{"formula": "ordered CdSe₀.₆Te₀.₄", "sg": "Immm", "xc": "DFT-r2SCAN", "D_calc [g/cm^3]": 6.987, "average nearest-neighbor distance [Å]": 2.852, "unit-cell parameter a [Å]": 4.116, "length of lattice vector b [Å]": 5.864, "length of lattice vector c [Å]": 20.76, "average nearest-neighbor distance at the 6-coordinate Cd site [Å]": 2.930}
{"formula": "Ba₂TaO₄", "sg": "I4/mmm", "case": "at 6 GPa", "xc": "DFT-PBEsol", "lowest zone-center optical phonon frequency (negative if imaginary) [cm^-1]": 98.44}
{"formula": "Al₄P₂AsSb", "sg": "I4̄", "xc": "PET-OMAD-S (machine-learned potential)", "VRH shear modulus G [GPa]": 37.46, "aggregate Young's modulus Y (VRH) [GPa]": 95.25, "c11 [GPa]": 103.3, "c12 [GPa]": 51.80, "c13 [GPa]": 53.00, "c33 [GPa]": 102.9}
{"formula": "CdHgSeS", "sg": "Cc", "xc": "WC", "highest Γ-point phonon frequency of the simulation cell [cm^-1]": 283.6}
{"formula": "ordered CdI₀.₅Cl₁.₅", "sg": "Cm", "xc": "r2SCAN+rVV10", "remark": "doubtful: the result may have an error that comes from the set-up or the analysis", "average distance from the Cd site to the atoms in its nearest-neighbour shell [Å]": 2.691}
{"formula": "Zn₂MoO₅", "sg": "C2", "case": "at 6 GPa", "xc": "PET-OMAD-S (machine-learned potential)", "lowest zone-center optical phonon frequency (negative if imaginary) [cm^-1]": 120.2}
{"formula": "CdIn₂GeO₆", "sg": "R3̄", "xc": "DFT-r2SCAN", "remark": "without LO-TO splitting", "highest Γ-point phonon frequency [cm^-1]": 693}
{"formula": "Sn₃SeS₅", "sg": "P3m1", "case": "+0.75% biaxial strain parallel to (0001)", "xc": "HSE06+D3(BJ)", "theoretical direct gap Eg,dir [eV]": 2.160, "strain energy Es [meV/atom]": 1.268, "average in-plane stress (tensile positive) [GPa]": 1.203}
{"formula": "SnSc₂Se₄", "sg": "R3̄m", "xc": "DFT-HSE06", "effective mass of electrons [m₀]": 1.50}
{"formula": "Sc₃GaSi₂", "sg": "Immm", "xc": "PET-OMat-S (machine-learned potential)", "highest Γ-point phonon frequency of the simulation cell [cm^-1]": 319.3}
{"formula": "YHfP₂", "sg": "R3̄m", "xc": "DFT-PBEsol", "DOS within ~0.2 eV of EF [states/eV per atom]": 0.349, "⟨vF⟩ [10⁵ m/s]": 6.897, "VRH shear modulus G [GPa]": 76.38, "aggregate Young's modulus Y (VRH) [GPa]": 189.3, "c11 [GPa]": 217.1, "c12 [GPa]": 58.66}
{"formula": "AgSbF₆ (silver hexafluoroantimonate(V))", "sg": "R3̄", "case": "at 3 GPa", "xc": "DFT-PBEsol", "remark": "without LO-TO splitting", "highest Γ-point phonon frequency [cm^-1]": 613}
{"formula": "Bi₄Se₃O₄", "sg": "Amm2", "xc": "DFT-HSE06", "effective mass of electrons [m₀]": 0.43}
{"formula": "L12 ZrPt₃", "sg": "Pm3̄m", "xc": "DFT-PBEsol", "lowest zone-center optical phonon frequency (negative if imaginary) [cm^-1]": 117.1}
{"formula": "Cs₂Au₂ZnHgTe₄", "sg": "C222", "xc": "rev-vdW-DF2", "mh* (harmonic average over directions) [m₀]": 0.534, "highest Γ-point phonon frequency of the simulation cell [cm^-1]": 189.4, "enthalpy of mixing ΔH_mix from the Cmme end members CsAuHgTe₂ and CsAuZnTe₂ [meV/atom]": 3.109}
{"formula": "Ba2ZnTe2F2", "sg": "P-4m2", "xc": "SevenNet-0 (machine-learned potential)", "VRH shear modulus G [GPa]": 14.41, "aggregate Young's modulus Y (VRH) [GPa]": 38.14, "c11 [GPa]": 75.81, "c12 [GPa]": 28.26, "c13 [GPa]": 31.84, "c33 [GPa]": 31.45}